Calculated properties

A Zn atom (neighbours O at 1.91, 1.99 and 2.11 Å; H at 1.63 Å; nearest metal Zn at 2.67 Å; 1.63 Å from the defect) at an O vacancy holding one H (charge +1; as H on metal; the missing O was bonded to 1 In and 3 Zn; nearest metals Zn at 1.9 Å, Zn at 1.9 Å, In at 2.4 Å, Zn at 2.8 Å and In at 3.0 Å) in a-InZnO (In:Zn = 1:2) was studied in r2SCAN (remark: not checked against measurements; a learned potential made the glass; includes a lasting rearrangement of the glass; without the cell's charged background, about 0.2 eV higher per unit of positive charge; with the core hole its sign may differ), where its initial-state Zn 1s binding-energy shift (relative to its element's mean in the defect-free film) equals 0.79 eV and its initial-state Zn 1s binding-energy shift (relative to the same atom without the defect) equals 0.56 eV.
An O atom (bonded to 2 Si at 1.58 to 1.69 Å with an angle of 123°; 2.4 Å from the defect's centre; 6.1 Å into the amorphous SiO2 from the interface) at an O vacancy (charge +2; 4.9 Å into the amorphous SiO2 from the interface) in a stack of interface model of monoclinic HfO$_{2}$(001) on a-SiO$_{2}$ was studied in HSE06 ΔSCF (remark: atoms' shifts narrowly missed their lab check; one small model of the interface), where its core-level O 1s binding-energy shift (relative to the same atom without the defect) equals 2.92 eV.
Within r2SCAN, an O atom (bonded to 2 Ga and 1 Zn at 1.81 to 1.88 Å) in amorphous Ga-Zn oxide (Ga:Zn = 2:1) (defect-free, quenched sample 5) (remark: such values missed their lab check; a learned potential made the glass) is found to have a quadrupole coupling C_Q of ¹⁷O of 4.07 MHz and a field-gradient asymmetry η of 0.70.
Within RPBE, the Σ3 (111)/[1$\bar{1}$0] symmetric tilt boundary in face-centred cubic Au (pulled along its normal at 0 K with the lateral lattice held, 12-site bicrystal 2.9 Å across at its narrowest with boundaries 14 Å apart) (remark: not checked against measurements; too small to tell from the scatter between runs) is found to have a change in the ideal tensile strength from the perfect crystal's (that being pulled the same way in its smallest cell) of -2.0 %.
H diffusion into the stepped Ir(211) surface (the most weakly bound atom of an adsorbed layer of 15.1 H atoms/nm² (11 per cell), with the others left on the surface, from its most stable site on the surface to that up to 2.15 Å deep, no tunneling) was studied in r²SCAN+rVV10 + harmonic transition-state theory on rescaled rev-vdW-DF2 geometries and vibrations (remark: not checked against measurements; a lower route may have been missed), where its log10 of the rate constant in s⁻¹ (200 °C) equals -2.2, its log10 of the rate constant in s⁻¹ (300 °C) equals 0.5 and its log10 of the rate constant in s⁻¹ (400 °C) equals 2.4.
Within HSE06-D3(BJ)//r²SCAN+rVV10, the reaction Mn* + 2 Cl* + 2 CH3COOH(g) → Mn vacancy + Mn(CH3COO)2(g) + 2 HCl(g) at a top Mn atom (originally bonded to 5 Cl) on MnCl$_{2}$(10$\bar{1}$4) surface (1.58 nm² cell) (remark: r2SCAN+rVV10 missed its lab check on which materials etch) is found to have an overall reaction energy per atom removed of 3.41 eV.
A surface Hf atom (bonded to 6 O; 0.9 Å below the adsorbate-free surface's top heavy atom) beside reacted SiH3(NiPr2) (split into C6H16NSi (on Hf and O) and H (on Hf)) on clean monoclinic HfO$_{2}$(001) slab (coverage 0.95 per nm²) was studied in r²SCAN ΔSCF on r²SCAN+rVV10 geometries (remark: its lab check passed, but had no case like this; the surface is metastable, as it has a lower form; its calibration, in a metal, may not carry over; other products may be lower; less sure for a transition metal in a compound), where its core-level Hf 4f7/2 binding energy (from the vacuum level of the adsorbate-free surface, calibrated to one measured line) equals 22.06 eV.
germanium-doped diamond (Fd-3m, 3.12% of C sites substituted, 5.5×10²¹ cm⁻³) (periodic array of neutral dopants, at the undoped r2SCAN lattice, no spin-orbit coupling) was studied in TASK on r²SCAN geometries (remark: not checked against measurements), where its shift of the valence band edge on doping (aligned at the host's cores) equals 0.358 eV, its spectral weight kept by the valence band edge equals 86 %, its share of the valence band edge on Ge equals 8.5 %, its shift of the conduction band edge on doping (aligned at the host's cores) equals 0.029 eV, its spectral weight kept by the conduction band edge equals 92 % and its share of the conduction band edge on Ge equals 7.2 %.
a neighbouring Cr_W + O_Se defect pair in a free-standing 2H-WSe$_{2}$ monolayer was studied in dielectric-dependent range-separated hybrid r²SCAN (remark: a charge is only barely stable; such values missed their lab check), where its transition level above valence band (+1/0) equals 0.06 eV, its transition level below conduction band (+1/0) equals 2.52 eV and its transition level relative to the vacuum level (+1/0) equals -5.71 eV.
Within PBEsol on r²SCAN geometries, one impact of a neutral 25 eV Ar atom on TiN(111), with a full layer of O in the places of the next N (incident along the normal, on a line that passes 0.46 Å from O 0.9 Å above the top and 1.34 Å from Ti at the top, slab at 0 K, at the moment of the greatest force on the projectile) (remark: not checked against measurements; one trajectory, not a mean) is found to have a potential energy (relative to the slab at rest and the projectile far away) of 9.14 eV.
Within r²SCAN+rVV10, initially bare α-Al2O3(0001), after replacing 2.9 O per nm² by S (1.37 nm² cell) (remark: a rebuilt layer, which a real surface needn't reach) is found to have a highest occupied level of the slab's upper half (relative to vacuum) of -6.46 eV and a lowest unoccupied level of the slab's upper half (relative to vacuum) of -3.37 eV.
Within r²SCAN+rVV10, a Cl atom (bonded to 3 Ta of the surface) of the adsorbed product of the step TaCl5 → TaCl4* + Cl* on clean Ta(110) surface (coverage 0.81 per nm²) (remark: the product may have lower forms) is found to have a shortest bond length Cl-Ta (to the surface) of 2.52 Å, a longest bond length Cl-Ta (to the surface) of 2.75 Å and a height above the adsorbate-free surface's top heavy atom of 1.8 Å.
Within PBEsol, Zn3 cluster adsorbed on the bare (100) surface of distorted cubic TaN (unreacted with the surface) (remark: the same calculation in r2SCAN+rVV10 missed its lab check; a soft, vacancy-free slab, unlike the real crystal) is found to have an energy of the heaped or upright form less the flat-lying form of 0.63 eV.
gaseous Mn(CF3)(CO)4 (name: tetracarbonyl(trifluoromethyl)manganese) was studied in r²SCAN-D4//ωB97X-D3(BJ) (remark: not checked against measurements), where its vertical ionization energy equals 9.15 eV, its vertical electron affinity equals 1.88 eV, its adiabatic electron affinity equals 2.79 eV and its anion vertical detachment energy equals 3.24 eV.
An O atom (bonded to 1 H at 0.97 Å, 1 Si at 1.69 Å and 1 Zr at 2.21 Å; bonded to the added H; 0.6 Å into the amorphous SiO2 from the SiO2/Hf0.5Zr0.5O2 interface nearest the channel's lower face) at interstitial H (charge +1; 1.2 Å into the amorphous SiO2 from the SiO2/Hf0.5Zr0.5O2 interface nearest the channel's lower face) in a stack of Hf$_{0.5}$Zr$_{0.5}$O$_{2}$ on Si(001) with an interfacial SiO$_{2}$ layer was studied in HSE06 ΔSCF (remark: atoms' shifts narrowly missed their lab check; one small model of the interface), where its core-level O 1s binding-energy shift (relative to the same atom without the defect) equals 3.40 eV.
anatase TiO2 with 1 Bi for Ti and 1 interstitial H in 16 formula units (lowest arrangement found, stress-free, space group Pm) was studied in r²SCAN+rVV10 (remark: not checked against measurements), where its share of O in the valence band edge equals 0.69, its share of Bi in the valence band edge equals 0.23, its share of Ti in the valence band edge equals 0.08 and its share of Ti in the conduction band edge equals 0.97.
Within rev-vdW-DF2, the band of the C-H stretch of CH3 bonded to two Rh (the lower in wavenumber of 2 such; one mode per cell) at the reacting site after the step OMe* → O* + CH3* (earlier: OMe is adsorbed alone) on clean Rh(111) surface (1.0 nm² cell) (remark: the product may have lower forms) is found to have a mean length of the stretching bonds of 1.153 Å.
A defect pair of germanium replacing silicon and aluminum replacing silicon (Ge$_\text{Si}$–Al$_\text{Si}$) in low quartz (SiO$_{2}$) (net spin 1 μB at charge 0 and 0 μB at charge -1) was studied in r2SCAN (remark: from an extrapolated curve; such barriers missed their lab check, and real ones can be far lower), where its classical capture barrier from the configuration-coordinate curves (hole capture at charge -1) equals 0.04 eV and its Marcus capture barrier (hole capture at charge -1) equals 0.02 eV.
The band of the bend of GeH bonded to three Ge (8 modes per cell) at the reacting site after the step Ge-H* + MoO2Cl2 → Ge-MoO2Cl* + HCl on hydrogen-terminated germanium (111) with one hydrogen atom on every surface atom (1.2 nm² cell) was studied in r²SCAN+rVV10 (remark: the product may have lower forms), where its harmonic wavenumber of the band's lowest mode equals 563 cm-1 and its harmonic wavenumber of the band's highest mode equals 578 cm-1.
Within binary-encounter-Bethe (BEB) theory on G0W0 levels//ωB97X-D3(BJ), gaseous SiCl2(OSiH3) (name: dichloro(siloxo)silicon) (remark: this method missed its lab check) is found to have a peak total electron-impact ionization cross section of 15.2 Å².
Within r²SCAN+rVV10, a surface Si atom (bonded to 3 Co and 3 Si, and to Sn of the adsorbate; 0.1 Å below the adsorbate-free surface's top heavy atom) beside intact adsorbed SnCl4 on CoSi$_{2}$(111) without adsorbates, its outer trilayer consisting of one Co plane between two Si planes (coverage 0.91 per nm²) (remark: partly dissociated, with a bond stretched by over 18%; at best metastable, as a reacted form is lower) is found to have a shortest bond length Si-Co of 2.22 Å, a longest bond length Si-Co of 2.26 Å, a shortest bond length Si-Si of 2.52 Å, a longest bond length Si-Si of 2.54 Å and a bond length Si-Sn (to the adsorbate) of 2.63 Å.
Within PBEsol ΔSCF on r²SCAN+rVV10 geometries, a C atom (bonded to H, C and N; one of 2 alike) of intact adsorbed 1,3-dimethylimidazol-2-ylidene on hydroxylated monoclinic ZrO2(-111), with 4.5 bridging OH per nm² (coverage 0.75 per nm²) (remark: its lab check passed, but had no case like this; a bond of the surface opens) is found to have a core-level C 1s binding energy (from the vacuum level of the adsorbate-free surface, calibrated to one measured line) of 290.91 eV.
Within HISS + one-dimensional multiphonon theory with HSE06 coupling, a defect pair of fluorine replacing nitrogen and arsenic replacing nitrogen (F$_\text{N}$–As$_\text{N}$) in GaN (net spin 1 μB at charge +1 and 0 μB at charge 0) (remark: one charge is never the lowest (negative U); near or past the s-wave limit, so it only shows fast capture; such values missed their lab check badly, and real capture can be far faster) is found to have a direct multiphonon capture cross-section at 300 K (electron capture at charge +1) of 2.7e-13 cm².
Within rev-vdW-DF2, the band of the antisymmetric Si-Cl stretch of Cl bonded to Si (3 modes per cell) at the reacting site before the step O-Si(SiCl3)Cl2* + H2O → O-Si(SiCl3)Cl(OH)* + HCl (earlier: Si2Cl6 binds at O-H and loses Cl as HCl; SiCl3 = trichlorosilyl) on a-InGaZnO$_{4}$ (6.9 OH/nm²) (1.2 nm² cell) (remark: such values missed their lab check in r2SCAN+rVV10; one small patch, and a learned potential made the glass) is found to have a harmonic wavenumber (intensity-weighted mean) of 549 cm-1.
A Zn atom (bonded to 4 O; 3.90 Å from the defect) at an O vacancy holding one H (charge +1; as H on metal; the missing O was bonded to 2 Ga and 1 Zn; nearest metals Ga at 1.5 Å, Ga at 2.1 Å, Zn at 2.3 Å, Ga at 3.3 Å and Ga at 3.4 Å) in a-GaZnO (Ga:Zn = 1:1) was studied in LAK on r²SCAN geometries (remark: such values missed their lab check; a learned potential made the glass), where its quadrupole coupling C_Q of ⁶⁷Zn equals -22.4 MHz.
the gas-phase dissociative ionization e⁻ + SeCl(NEt2) → SeCl + NEt2⁺ (rearranged) + 2 e⁻ was studied in ωB97M-V//ωB97X-D3(BJ) (remark: not checked against measurements), where its thermochemical threshold energy at 0 K equals 7.36 eV.
Within HSE06-D3(BJ)//r²SCAN+rVV10, the reaction Si-H* + Mn(EtCp)2 → Si-Mn(EtCp)* + EtCpH (ligand exchange on a hydrogen-ended surface) on H-covered Si(100)-(2×1) at 1 ML (one H per dimer atom) (1.18 nm² cell) (remark: not checked against measurements; the gas's spin state is unsure) is found to have an adsorption energy before reaction (negative if bound) of -0.58 eV and a reaction energy (from the separated reactants to the separated products) of -0.19 eV.
HCO adsorbed on Mo(110) with a precoverage of 12.5 CO nm⁻² (1.12 nm² cell) was studied in r²SCAN+rVV10//rev-vdW-DF2 (remark: the same calculation in rev-vdW-DF2 missed its lab check on clean surfaces), where its formation energy (against CH4(g), H2O(g) and H2(g)) equals 1.33 eV and its change in adsorption energy from the clean surface (positive if weaker) equals 1.08 eV.
heavily doped BAs (F-43m) with 1.56% substitution of As by Te ([Te] = 5.7×10²⁰ cm⁻³) (periodic array of neutral dopants, at the undoped r2SCAN lattice) was studied in r2SCAN (remark: not checked against measurements), where its mean linear lattice strain if the cell were freed equals 0.160 %, its linear lattice strain per dopant density equals 2.80 Å³ and its calculated change in the band gap from the dopants' lattice strain alone equals 0.005 eV.
A defect pair of boron replacing silicon and aluminum replacing silicon (B$_\text{Si}$–Al$_\text{Si}$) in β-SiC (3C polytype, charge -1, Cs symmetry, local vibrational mode: the highest of 2, mainly a stretch of C-B, in a phonon gap) was studied in r2SCAN, where its share of the mode's kinetic energy (on a C 1.73 Å from the defect's B) equals 0.51, its share of the mode's kinetic energy (on the defect's B) equals 0.15, its share of the mode's kinetic energy (on a C 1.68 Å from the defect's B) equals 0.05 and its share of the mode's kinetic energy (on a C 1.74 Å from the defect's B) equals 0.03.
Within r2SCAN, the 11 O atoms (those within 4 Å of the defect) at an O vacancy (charge 0; the missing O was bonded to 4 Zn; nearest metals Zn at 1.4 Å, Zn at 1.4 Å, Zn at 1.7 Å, Zn at 3.1 Å and Zn at 3.4 Å) in a-GaZnO (Ga:Zn = 1:2) (remark: not checked against measurements; a learned potential made the glass) is found to have a mean initial-state O 1s binding-energy shift (relative to the same atoms without the defect) of -0.25 eV.
Within RPBE on r²SCAN geometries, substitutional iron (Fe$_\text{W}$) in W (Pm$\bar{3}$n, #223) (the lowest of the inequivalent sites) is found to have a magnetic moment of Fe of 1.79 μB.